DFT results

Q: What does r2SCAN give for interstitial S in TiSi2 [Fddd] (most stable site, S takes a site of Si and pushes that atom out, S next to 5 Ti and 4 Si, host Si displaced off the lattice sites)?
A: The lowest of the three local vibrational mode energies of S (host atoms fixed) is 29 meV, the second-lowest of the three local vibrational mode energies of S (host atoms fixed) is 29 meV and the ħω_max of the three S modes (fixed host) is 35 meV.

Task: estimate the r2SCAN result for interstitial S in RuAl [Pm-3m] (most stable site, S next to 2 Al and 4 Ru).
Answer: lowest of the three local vibrational mode energies of S (host atoms fixed) 54 meV, second-lowest of the three local vibrational mode energies of S (host atoms fixed) 54 meV and ħω_max of the three S modes (fixed host) 58 meV

Task: estimate the r2SCAN result for the S–vacancy complex in Cu [Fm-3m] (S next to 12 Cu).
Answer: lowest of the three local vibrational mode energies of S (host atoms fixed) 14 meV, second-lowest of the three local vibrational mode energies of S (host atoms fixed) 14 meV and ħω_max of the three S modes (fixed host) 14 meV